Computed values

r²SCAN+rVV10 run on Mo2VTe6 (C2/m) finished: magnetization M = 0.22 Bohr magnetons per atom
AM05 run on tetragonal Co2IrNi3Ga2 (P-4m2) finished: magnetization M = 0.54 Bohr magnetons per atom
HSE06 run on half-Heusler ErNiSb (F-43m), -1% biaxial strain in the (110) plane finished: magnetization M = 1.00 Bohr magnetons per atom
r2SCAN run on monoclinic Cr3PtAu4 (P2/m), +1.2% uniaxial strain along [100] finished: magnetization M = 0.00 Bohr magnetons per atom
PBEsol run on cubic CoRu2Sb (Fm-3m), +3% biaxial strain in the (111) plane finished: magnetization M = 0.69 Bohr magnetons per atom
r2SCAN run on Co6SiSb (P4/mmm) finished: magnetization M = 0.73 Bohr magnetons per atom
HSE06 run on tetragonal Y2TiCoSi2 (P-4m2) finished: magnetization M = 0.34 Bohr magnetons per atom
PBEsol run on monoclinic CoCu11 (C2/m), +4.5% biaxial strain in the (010) plane, other dimensions held finished: magnetization M = 0.11 Bohr magnetons per atom